Computed values

CdGeSe3 (C222_1), wavelength: 470, thickness: 500, diameter: 20, bias: 1.2, gap: HSE06, bands: semilocal by HSE06, with r2SCAN's spin-orbit correction → calculated absorber energy bandgap (Eg) in the photodiode 2.29 eV
osmium boride (Os2B) (P6_3/mmc) by r2SCAN meta-GGA → density 18.69 g/cm³, energy relative to competing phases 51 meV/atom, cohesive energy of the solid 7.60 eV/atom, N(EF) 0.40 per eV per atom
ZrRuTe (F-43m) by a fit to the RPA's screening (on r2SCAN's bands) → inverse range of the dielectric screening 1.42 Å⁻¹
AlBePTe (R3m) by HSE06 hybrid DFT → average volume per atom 21.4 Å^3/atom
copper(II) tantalate (CuTa2O6) (P2_1/c) by r2SCAN+U, with HSE06's ε∞ → max. Gamma-point phonon frequency (incl. LO/TO splitting) 910 cm⁻¹, zero-frequency birefringence 0.46
BaXeF8 (P422), element: F by an NMR calculation (GIPAW in r2SCAN-L) → Ω(¹⁹F) 529 ppm
In4Se3 (Pnnm), temperature: 600, bands: hse06, carriers: electrons, doping: 19 by perturbation theory (r2SCAN) → electronic dielectric constant supplied to AMSET 12.0
Zr5Si3O (P6_3/mcm), gap: HSE06 by an index that was given by hand (remark: with an index that was given by hand) → two-pitch best-focus delta of the mask 11.8 nm, layer thickness d (OD = 3, λ = 193 nm) 46 nm, dense L/S contrast of the mask 91.9 %, thin-film refractive index (n) at λ = 193 nm 1.19, Im(ñ) of the film at 193 nm 2.38
lithium silver nickel oxide (LiAg3Ni3O8) (R-3m), temperature: 300 by Boltzmann equation in PET-MAD, on a structure that the potential relaxed and DFT didn't → relative weight of the Wigner coherence term in κ_lat at room temperature (BTE with an ML interatomic potential) 2.21 %, 4-phonon scattering normalised by total scattering for heat-transporting modes at room temperature (phonon Boltzmann equation, MLFF) 10.8 %, phonon mean-free-path at a normalised accumulated thermal conductivity of 0.5 at room temperature (Peierls–Boltzmann equation, ML interatomic potential) 43.4 nm, a-axis lattice thermal conductivity at room temperature (BTE, machine-learned potential) 16.75 W/(m·K), b-axis lattice thermal conductivity at room temperature (machine-learned interatomic potential, phonon BTE) 16.75 W/(m·K), MLIP-based BTE lattice thermal conductivity along c at room temperature 23.82 W/(m·K)
WMoSe2S2 (P-6m2), (10-15) surface by r2SCAN+rVV10 (remark: may be polar) → γ_surf 1.14 J/m2
PbSb2Te (R3m) by r2SCAN+rVV10 → ΔEf -0.17 eV/atom
SnTiSi2Se6 (P-31c) by r2SCAN+rVV10 → calculated band gap 0.76 eV